Calculated properties

Zn7S2Te5 [R3m, rhombohedral] was studied in PET-MAD-S 1.6 (machine-learned potential), where its enthalpy of formation equals -0.66 eV/atom.
Within rMS-RPBEl, Rb2PdP2 [Cmcm] is found to have an enthalpy of formation of -0.52 eV/atom.
Within N12, A15 Mo3Sn is found to have an enthalpy of formation of -0.06 eV/atom.
Within hybrid DFT (HSE06), Rb2KNa3F6 [C2, monoclinic] is found to have an enthalpy of formation of -2.73 eV/atom.
Cd3ZnS2Te2 [R3m] was studied in DFT (r2SCAN), where its enthalpy of formation equals -0.67 eV/atom.
Within DFT-LDA, GaAsSe4 [P-42c, tetragonal] (remark: doubtful: it relaxed to a cell whose proportions differ from the given one's by over 8%) is found to have an enthalpy of formation of -0.16 eV/atom.
Within MACE-MPA-0 (machine-learned potential), Ta4Mo [R-3m, rhombohedral] is found to have an enthalpy of formation of -0.07 eV/atom.
Within DFT (PBEsol), PdInO2 [R-3m, rhombohedral] is found to have an enthalpy of formation of -0.97 eV/atom.
KBeSb [P63/mmc, hexagonal] was studied in rVV10, where its enthalpy of formation equals -0.25 eV/atom.
Within r²SCAN+SOC, HfZr3C2N2 [Cmmm, orthorhombic] is found to have an enthalpy of formation of -1.57 eV/atom.
ordered In0.5Al0.5S [C2, monoclinic] was studied in DFT-LDA, where its enthalpy of formation equals -0.81 eV/atom.
Mg3SnSe4 [I-42m] was studied in r²SCAN+D3(BJ), where its enthalpy of formation equals -1.08 eV/atom.